Computed values

| Formula | Space group | System | Theory | Remark | Result |
|---|---|---|---|---|---|
| Ta<sub>2</sub>Nb<sub>3</sub>As<sub>5</sub> | R-3m | - | PET-OMAD-S (machine-learned potential) | - | polycrystalline shear modulus in the Voigt-Reuss-Hill approximation 46.07 GPa; Hill-averaged Young's modulus 125.5 GPa; elastic stiffness constant C<sub>11</sub> 204.8 GPa; elastic stiffness constant C<sub>12</sub> 121.3 GPa; elastic stiffness constant C<sub>13</sub> 132.0 GPa; elastic stiffness constant C<sub>33</sub> 189.1 GPa |
| Ga<sub>2</sub>PAs | Pmn2<sub>1</sub> | using the In<sub>2</sub>PAs cell parameters | DFT-PBEsol | - | polycrystalline shear modulus in the Voigt-Reuss-Hill approximation 32.23 GPa; Hill-averaged Young's modulus 63.76 GPa; Poisson's ratio (Hill) -0.011; isotropic aggregate V<sub>P</sub> 4.094 km s⁻¹; transverse acoustic velocity v<sub>T</sub> in polycrystalline form 2.910 km s⁻¹; Debye temperature from elastic wave velocities 313.8 K |
| PbTiCl6 | R3 | - | vdW-DF2 | - | polycrystalline shear modulus in the Voigt-Reuss-Hill approximation 6.91 GPa; Hill-averaged Young's modulus 18.79 GPa; elastic stiffness constant C<sub>11</sub> 30.86 GPa; elastic stiffness constant C<sub>12</sub> 20.93 GPa; elastic stiffness constant C<sub>13</sub> 15.39 GPa |
| cubic MoTiBa₂O₆ | Fm-3m, #225 | - | PET-OMat-S (machine-learned potential) | - | polycrystalline shear modulus in the Voigt-Reuss-Hill approximation 89.20 GPa; Hill-averaged Young's modulus 223.8 GPa; Poisson's ratio (Hill) 0.254; isotropic aggregate V<sub>P</sub> 6.571 km s⁻¹; transverse acoustic velocity v<sub>T</sub> in polycrystalline form 3.772 km s⁻¹; Debye temperature from elastic wave velocities 522.2 K |
| Ti2CoSi | F-43m | - | DFT-PBE | - | polycrystalline shear modulus in the Voigt-Reuss-Hill approximation 57.77 GPa; Hill-averaged Young's modulus 154.2 GPa; elastic stiffness constant C<sub>11</sub> 231.0 GPa; elastic stiffness constant C<sub>12</sub> 117.4 GPa; elastic stiffness constant C<sub>44</sub> 58.44 GPa; maximum local spin moment 1.304 Bohr magnetons |
| Ca<sub>2</sub>HfSnO<sub>6</sub> | C2/m | - | DFT (LDA) | - | polycrystalline shear modulus in the Voigt-Reuss-Hill approximation 89.85 GPa; Hill-averaged Young's modulus 231.2 GPa; Poisson's ratio (Hill) 0.286; isotropic aggregate V<sub>P</sub> 6.842 km s⁻¹; transverse acoustic velocity v<sub>T</sub> in polycrystalline form 3.742 km s⁻¹ |
| ZrTa<sub>3</sub>Si<sub>8</sub> | Amm2 | - | SevenNet-l3i5 (machine-learned potential) | - | polycrystalline shear modulus in the Voigt-Reuss-Hill approximation 59.21 GPa; Hill-averaged Young's modulus 159.0 GPa; Poisson's ratio (Hill) 0.343; isotropic aggregate V<sub>P</sub> 5.675 km s⁻¹; transverse acoustic velocity v<sub>T</sub> in polycrystalline form 2.777 km s⁻¹; Debye temperature from elastic wave velocities 372.6 K |
| Pb<sub>5</sub>CdTe<sub>6</sub> | C2/m | - | PET-MAD-S 1.6 (machine-learned potential) | - | polycrystalline shear modulus in the Voigt-Reuss-Hill approximation 17.85 GPa; Hill-averaged Young's modulus 46.51 GPa |
| Tl2LaLuS4 | C2/m | - | MACE-MPA-0 (machine-learned potential) | - | polycrystalline shear modulus in the Voigt-Reuss-Hill approximation 21.58 GPa; Hill-averaged Young's modulus 53.20 GPa; Poisson's ratio (Hill) 0.233; isotropic aggregate V<sub>P</sub> 3.125 km s⁻¹; transverse acoustic velocity v<sub>T</sub> in polycrystalline form 1.844 km s⁻¹; Debye temperature from elastic wave velocities 200.7 K |
| chalcopyrite LiInTe<sub>2</sub> | - | - | PET-OMat-S (machine-learned potential) | - | polycrystalline shear modulus in the Voigt-Reuss-Hill approximation 8.83 GPa; Hill-averaged Young's modulus 23.44 GPa; elastic stiffness constant C<sub>11</sub> 28.24 GPa; elastic stiffness constant C<sub>12</sub> 17.72 GPa; elastic stiffness constant C<sub>13</sub> 19.94 GPa; elastic stiffness constant C<sub>33</sub> 34.06 GPa |
| GaAl<sub>2</sub>BN<sub>4</sub> | P3m1 | - | PET-OMAD-S (machine-learned potential) | - | polycrystalline shear modulus in the Voigt-Reuss-Hill approximation 84.94 GPa; Hill-averaged Young's modulus 225.0 GPa; elastic stiffness constant C<sub>11</sub> 308.8 GPa; elastic stiffness constant C<sub>12</sub> 194.3 GPa; elastic stiffness constant C<sub>13</sub> 113.8 GPa; elastic stiffness constant C<sub>33</sub> 465.2 GPa |
| cubic PbHfO3 | Pm-3m | - | revTPSS | - | polycrystalline shear modulus in the Voigt-Reuss-Hill approximation 92.19 GPa; Hill-averaged Young's modulus 235.9 GPa; elastic stiffness constant C<sub>11</sub> 354.2 GPa; elastic stiffness constant C<sub>12</sub> 90.68 GPa; elastic stiffness constant C<sub>44</sub> 72.34 GPa |
| KLaHf<sub>2</sub>S<sub>6</sub> | P4/mmm | - | MACE-MPA-0 (machine-learned potential) | doubtful: the cell is unstable against strain in DFT | polycrystalline shear modulus in the Voigt-Reuss-Hill approximation 31.83 GPa; Hill-averaged Young's modulus 82.32 GPa; elastic stiffness constant C<sub>11</sub> 130.5 GPa; elastic stiffness constant C<sub>12</sub> 30.30 GPa; elastic stiffness constant C<sub>13</sub> 33.42 GPa; elastic stiffness constant C<sub>33</sub> 141.9 GPa |
| TeMoO<sub>6</sub> | P4mm | - | DFT-PBEsol | - | polycrystalline shear modulus in the Voigt-Reuss-Hill approximation 109.8 GPa; Hill-averaged Young's modulus 273.9 GPa; elastic stiffness constant C<sub>11</sub> 347.2 GPa; elastic stiffness constant C<sub>12</sub> 203.2 GPa; elastic stiffness constant C<sub>13</sub> 42.87 GPa; elastic stiffness constant C<sub>33</sub> 369.4 GPa |
| BiSbSeTe<sub>2</sub> | R3m | - | PBE+D3(BJ) | - | polycrystalline shear modulus in the Voigt-Reuss-Hill approximation 24.55 GPa; Hill-averaged Young's modulus 60.88 GPa; elastic stiffness constant C<sub>11</sub> 82.84 GPa; elastic stiffness constant C<sub>12</sub> 20.02 GPa; elastic stiffness constant C<sub>13</sub> 26.36 GPa; elastic stiffness constant C<sub>33</sub> 48.25 GPa |
| HfW<sub>2</sub>CN<sub>2</sub> | P-3m1 | - | MACE-MPA-0 (machine-learned potential) | - | polycrystalline shear modulus in the Voigt-Reuss-Hill approximation 83.52 GPa; Hill-averaged Young's modulus 225.6 GPa; elastic stiffness constant C<sub>11</sub> 401.6 GPa; elastic stiffness constant C<sub>12</sub> 211.9 GPa; elastic stiffness constant C<sub>13</sub> 182.1 GPa; elastic stiffness constant C<sub>33</sub> 332.3 GPa |